TlHgCa2 (Fm-3m) was studied in r²SCAN, where its magnetic moment equals 0.00 μB per atom.
Ca3RhGa3 (Imm2) was studied in r²SCAN, where its density equals 4.26 g/cm³, its energy above competing phases equals 53 meV/atom, its cohesive energy equals 3.47 eV/atom and its states at Fermi level equals 0.55 per eV per atom.
Within PBEsol, with HSE06's band energies, ZnBa3O4 (R-3c) is found to have an acoustic phonons' share of the electrons' resistance, to the nearest 5% of 0.00 %, a momentum relaxation time of electrons of 7 fs, an electron mobility from full matrix elements, along the best axis of 14 cm²/(V s), a size of the Seebeck coefficient with 10¹⁸ electrons per cm³, by that model of 510 μV/K, an electrons' density-of-states mass on HSE06's bands of 1.69 mₑ and an electron mobility in the basal plane, where the crystal is tetragonal, trigonal or hexagonal of 14 cm²/(V s).
Co4Hf3Si4 (Immm) (NSP calculation) was studied in r²SCAN, where its bulk modulus equals 200 GPa.
Y3GeO7 (C2221) was studied in r²SCAN, where its volume equals 12.6 Å³ per atom.
Within r²SCAN, germanium diselenide (Fdd2) is found to have a lattice thermal conductivity along a at 300 K by the Boltzmann equation in r2SCAN of 0.56 W/(m K), a lattice thermal conductivity along b at 300 K by the Boltzmann equation in r2SCAN of 0.46 W/(m K), a lattice thermal conductivity along c at 300 K by the Boltzmann equation in r2SCAN of 0.25 W/(m K), a free path beyond which half of the heat is carried at 300 K by the Boltzmann equation in r2SCAN of 3.8 nm, a mean lattice thermal conductivity with one isotope of each element at 300 K by the Boltzmann equation in r2SCAN of 0.43 W/(m K) and a share of the heat-carrying phonons' scattering that is by four-phonon collisions at 300 K by the Boltzmann equation in r2SCAN of 30.7 %.
Zr6ON5(131) surface (C2/m) was studied in r²SCAN, where its surface energy equals 1.51 J/m².
Within r2SCANh, of the electrons alone, at long wavelengths, calcium thiogallate (Fddd) is found to have a birefringence of 0.220 and a refractive index of 2.231.